DFT results

According to r2SCAN meta-GGA, an undercoordinated Si site (one dangling bond, three bonds to O) occupied by P instead of Si near the interface of SiO2 on {0001}-oriented 4H-SiC (4.6 Å into the amorphous SiO2 from interface 1, the Si face, (0001), of 4H-SiC against SiO2) (remark: one site in one model; one charge is only metastable; the same calculation in HSE06 missed its lab check) has an E_t − E_v (+1/0), 4H-SiC of -0.57 eV.